First-principles data

Calculations on Cu2ZnSnS4 in Pmn21 with PET-OMat-S+D3(BJ) (machine-learned potential) yield an energy relative to the I-4 structure of 7.05 meV/atom.